First-principles data

Q: What does r2SCAN+rVV10 on rescaled PBEsol geometries give for the non-close-packed step running along [11-2] on the (111) surface of Co (space group Fm-3m, #225) (obtained from the unreconstructed stepped (243) surface with single-layer steps and 7.3 Å terraces) (remark: this method missed its lab check)?
A: The step energy per repeat unit along the edge is 809 meV and the ledge energy per unit length is 188.6 meV/Å.